Simulation summary

Task: estimate the DFT (r2SCAN) result for PrNi9In2 in P4/mbm.
Answer: crystallographic density D_x 9.09 g/cm^3, energy above the lowest-energy combination of other phases -7 meV atom⁻¹ and density of states at the Fermi level 0.78 per eV per atom

Task: estimate the DFT (r2SCAN) result for PtSc16Si15O56 in R-3m, no. 166.
Answer: crystallographic density D_x 4.57 g/cm^3, energy above the lowest-energy combination of other phases 73 meV atom⁻¹ and atomization energy per atom 6.69 eV per atom

Task: estimate the DFT (r2SCAN) result for Ag5Fe4Ga3Se12 in C2.
Answer: crystallographic density D_x 5.49 g/cm^3, energy above the lowest-energy combination of other phases 35 meV atom⁻¹ and atomization energy per atom 3.41 eV per atom

Q: What does DFT (r2SCAN) give for Li2Ca2Pd2H in P-4m2, no. 115?
A: The crystallographic density D_x is 4.08 g/cm^3, the atomization energy per atom is 2.97 eV per atom and the density of states at the Fermi level is 0.28 per eV per atom.